Computed values

When the reaction O-H* + Ru(cymene)(chd) → O-Ru(cymene)(chd·H)* (Ru(cymene)(chd) = (1,3-cyclohexadiene)(p-cymene)ruthenium) on a-Al<sub>2</sub>O<sub>3</sub> (7.2 OH/nm²) (1.11 nm² supercell) is calculated with r2SCAN+rVV10 (remark: one patch of a glass that a learned potential made; the slab has a lower form), the H-C distance of the bond formed in the reaction, in the product geometry is 1.09 angstrom and the Ru-O distance of the bond formed in the reaction, in the product geometry is 2.26 angstrom.
We ran r2SCAN+rVV10 on the reaction O-H* + Ru(tmm)(CO)3 → O-Ru(CO)3(tmm·H)* (Ru(tmm)(CO)3 = tricarbonyl(trimethylenemethane)ruthenium) on dried amorphous SiO<sub>2</sub> surface exposing strained Si sites (free OH density 1.4 nm⁻²) (1.45 nm² supercell) (remark: one patch of a glass that a learned potential made; the slab has a lower form) and found that its H-C distance of the bond formed in the reaction, in the product geometry is 1.09 angstrom and its Ru-O distance of the bond formed in the reaction, in the product geometry is 2.08 angstrom.
When the reaction O-H* + Ru(cymene)(chd) → O-Ru(chd)(cymene·H)* (Ru(cymene)(chd) = (1,3-cyclohexadiene)(p-cymene)ruthenium) on Cu<sub>2</sub>O(100) surface bearing 5.6 bridging OH groups per nm², representing the native oxide of copper (1.43 nm² supercell) is calculated with r2SCAN+rVV10, the H-C distance of the bond formed in the reaction, in the product geometry is 1.10 angstrom and the Ru-O distance of the bond formed in the reaction, in the product geometry is 2.17 angstrom.